Simulation summary

crystal	case	functional	remark	result
fluorite-type CoSi₂	migration of the Cu(Co)–V(Co) pair, path: the lowest for long-range travel	DFT (r2SCAN)	a rival form or path lies close; not checked against measurements	lowest eigenvalue of the saddle-point elastic dipole tensor relative to the orientation-averaged ground state (positive for lattice expansion) 2.3 eV; middle principal value of the elastic dipole difference between the transition state and the orientational average of the ground state, positive for expansion 6.1 eV; max. principal value of the migration dipole tensor, transition state minus orientational average of the ground state (> 0 for expansion) 7.8 eV
monoclinic (P21/c) ZrO2 with Ga on 6.25% of the cation sites and compensating vacancies on 1.56% of the O sites	clamped to the polar phase's (111) plane at +1% biaxial strain, in its own lowest orientation, one quasi-random Zr30Ga2O63 cell	r2SCAN+rVV10	not checked against measurements	min(apc, bpc, cpc) 4.951 angstrom; intermediate-length cell edge in the pseudocubic setting 5.110 angstrom; largest of the three pseudocubic cell lengths 5.282 angstrom
the gas-phase dissociation C2F3Br⁺ → C2F3⁺ + Br	parent molecule: bromotrifluoroethylene	ωB97M-V//ωB97X-D3(BJ)	not checked against measurements; a ground state's spin is unsure	ΔE of dissociation at 0 K 3.95 eV
amorphous SiO2 with 4.1 OH per nm², carrying the product of O-H* + Mo(PhEt)2 → O-Mo(PhEt)(PhEt·H)*	reaction Mo(PhEt)(PhEt·H)* + H2 → Mo(PhEt·H)(H2)* + PhEt (with the co-reactant's H-H bond parted), surface cell area 1.45 nm²	r2SCAN+rVV10	not checked against measurements; one patch of a glass that a learned potential made; the precursor's own reaction is doubtful; the slab has a lower form	energy of the separated products relative to the separated reactants, with surface annealing 1.37 eV